First-principles data

crystal  symmetry  system  theory  result
ordered Sr$_{0.5}$Ca$_{0.5}$O  No. 166  m/n superlattice, m = 1, n = 1  evGW0@PBEsol  calculated band gap 5.67 eV
HfFeZn$_4$ intermetallic  No. 216  -  MGGAC  electron band mass 2.02 m₀
MnCrB$_4$ (manganese chromium boride)  No. 191  m/n superlattice, m = 2, n = 2  DFT-r2SCAN  DOS near E$_F$ (about ±0.4 eV) 0.324 states/eV per atom; spin polarisation near the Fermi level 36.44 %; max. atomic spin moment m$_s$ 2.837 Bohr magnetons
Zr2InAl  Cmmm  -  AM05  DOS near E$_F$ (about ±0.4 eV) 0.725 states/eV per atom